Calculated properties

At the LDA+U level, SnVF5 (space group Immm) (spins alternating (110) planes) (remark: doubtful: it includes the strain energy of another functional's geometry) shows an energy difference E − EFM (reference initialized as FM) of -42.00 meV per V atom.
At the DFT-LDA level, V3S2Te4 (space group P3m1) (no spin) (remark: doubtful: it includes the strain energy of another functional's geometry) shows an energy difference E − EFM (reference initialized as FM) of -3.41 meV per V atom.
At the DFT-LDA level, HfZrVS6 (space group Cm) (AFM, alternating (001) planes) (remark: doubtful: it includes the strain energy of another functional's geometry) shows an energy difference E − EFM (reference initialized as FM) of 12.00 meV per V atom.
According to SCAN+rVV10, W2VS4Se2 (space group P3m1) (non-spin-polarized) (remark: doubtful: it includes the strain energy of another functional's geometry) has an energy difference E − EFM (reference initialized as FM) of 170.7 meV per V atom.
At the HSE06+D3(BJ) level, ordered VSe1.75S0.25 (space group P3m1) (non-spin-polarized) (remark: doubtful: it includes the strain energy of another functional's geometry) shows an energy difference E − EFM (reference initialized as FM) of 329.6 meV per V atom.
At the HSE06 hybrid DFT level, WV2O6 (space group C2) (spins alternating (110) planes) (remark: doubtful: it includes the strain energy of another functional's geometry) shows an energy difference E − EFM (reference initialized as FM) of 106.7 meV per V atom.
At the HSE06 hybrid DFT level, PbVO3 (space group P2_1/m) (non-spin-polarized) (remark: doubtful: it includes the strain energy of another functional's geometry) shows an energy difference E − EFM (reference initialized as FM) of 1116 meV per V atom.
According to HSE06 hybrid DFT, MgV2O4 (space group Cmcm) (non-spin-polarized) (remark: doubtful: it includes the strain energy of another functional's geometry) has an energy difference E − EFM (reference initialized as FM) of 1342 meV per V atom.
According to SOGGA11, VBr3 (space group C2/m) (non-spin-polarized) (remark: doubtful: it includes the strain energy of another functional's geometry) has an energy difference E − EFM (reference initialized as FM) of 686.4 meV per V atom.
At the DFT-LDA level, VPt3 (space group P6_3/mmc) (non-spin-polarized) (remark: doubtful: it includes the strain energy of another functional's geometry) shows an energy difference E − EFM (reference initialized as FM) of -25.74 meV per V atom.
At the r2SCAN meta-GGA level, VTeS (space group P2/m) (spins alternating (010) planes) (remark: doubtful: it includes the strain energy of another functional's geometry) shows an energy difference E − EFM (reference initialized as FM) of 8.76 meV per V atom.
At the BEEF-vdW level, YVOSe2 (space group C2/m) (non-spin-polarized) (remark: doubtful: it includes the strain energy of another functional's geometry) shows an energy difference E − EFM (reference initialized as FM) of 598.1 meV per V atom.
At the MS-B86bl level, VHfS4 (space group I-4) (AFM, alternating (101) planes) (remark: doubtful: it includes the strain energy of another functional's geometry) shows an energy difference E − EFM (reference initialized as FM) of 11.83 meV per V atom.
At the mBEEF level, VIn3O6 (space group R3) (non-spin-polarized) (remark: doubtful: it includes the strain energy of another functional's geometry) shows an energy difference E − EFM (reference initialized as FM) of 1477 meV per V atom.
At the r2SCAN meta-GGA level, Cs2NaVClF5 (space group I4mm) (AFM, alternating (001) planes) (remark: doubtful: it includes the strain energy of another functional's geometry) shows an energy difference E − EFM (reference initialized as FM) of -1.35 meV per V atom.
At the r²SCAN+rVV10 level, V2TaNbO8 (space group Cmm2) (no spin) (remark: doubtful: it includes the strain energy of another functional's geometry) shows an energy difference E − EFM (reference initialized as FM) of 798.2 meV per V atom.
According to SOGGA, ZnVO3 (space group C2/c) (AFM, alternating (001) planes) (remark: doubtful: it includes the strain energy of another functional's geometry) has an energy difference E − EFM (reference initialized as FM) of 80.02 meV per V atom.
According to r2SCAN meta-GGA, ZnVAlO4 (space group Imma) (AFM, alternating (110) planes) (remark: doubtful) has an energy difference E − EFM (reference initialized as FM) of 191.3 meV per V atom.
At the TM level, V2SnO6 (space group P-31m) (AFM, alternating (0001) planes) (remark: doubtful: it includes the strain energy of another functional's geometry) shows an energy difference E − EFM (reference initialized as FM) of 8.17 meV per V atom.
At the HSEsol level, stibivanite (Sb2VO5) (space group C2/c) (non-spin-polarized) (remark: doubtful: it includes the strain energy of another functional's geometry) shows an energy difference E − EFM (reference initialized as FM) of 836.8 meV per V atom.
According to LDA (VWN), V3Pd7 (space group C2/m) (no spin) (remark: doubtful: it includes the strain energy of another functional's geometry) has an energy difference E − EFM (reference initialized as FM) of -107.7 meV per V atom.
At the GGA-PBEsol level, Sr2VNbO6 (space group C2/m) (non-spin-polarized) (remark: doubtful) shows an energy difference E − EFM (reference initialized as FM) of 23.60 meV per V atom.
At the HISS level, MgVN2 (space group R-3m) (AFM, alternating (10-11) planes) (remark: doubtful: it includes the strain energy of another functional's geometry) shows an energy difference E − EFM (reference initialized as FM) of 69.27 meV per V atom.
At the WC level, MgV2ZrO6 (space group R3) (non-spin-polarized) shows an energy difference E − EFM (reference initialized as FM) of 303.8 meV per V atom.
According to MS-PBEl, 1T-VTe2 (space group P-3m1) (AFM, alternating (0001) planes) (remark: doubtful: it includes the strain energy of another functional's geometry) has an energy difference E − EFM (reference initialized as FM) of 1.10 meV per V atom.
According to WC, RbCaVI2Cl4 (space group C2) (spins alternating (010) planes) (remark: doubtful: it includes the strain energy of another functional's geometry) has an energy difference E − EFM (reference initialized as FM) of 9.83 meV per V atom.
At the r2SCAN meta-GGA level, CdVF6 (space group Fm-3m) (AFM, alternating (001) planes) (remark: doubtful: it includes the strain energy of another functional's geometry) shows an energy difference E − EFM (reference initialized as FM) of -251.5 meV per V atom.
According to DFT-LDA, ZrVSi2O7 (space group C2) (non-spin-polarized) (remark: doubtful: it includes the strain energy of another functional's geometry) has an energy difference E − EFM (reference initialized as FM) of 590.3 meV per V atom.
According to r²SCAN+D3(BJ), NbV2Se4Te2 (space group P3m1) (non-spin-polarized) (remark: doubtful: it includes the strain energy of another functional's geometry) has an energy difference E − EFM (reference initialized as FM) of 225.7 meV per V atom.
According to vdW-DF-C09, VSeS (space group Pm) (non-spin-polarized) (remark: doubtful: it includes the strain energy of another functional's geometry) has an energy difference E − EFM (reference initialized as FM) of 5.54 meV per V atom.
At the DFT-LDA level, Cs2KVBr6 (space group Fm-3m) (non-spin-polarized) (remark: doubtful: it includes the strain energy of another functional's geometry) shows an energy difference E − EFM (reference initialized as FM) of 699.7 meV per V atom.
At the r2SCAN meta-GGA level, A15 V3Ga (space group Pm-3n) (no spin) (remark: doubtful: it includes the strain energy of another functional's geometry) shows an energy difference E − EFM (reference initialized as FM) of 11.60 meV per V atom.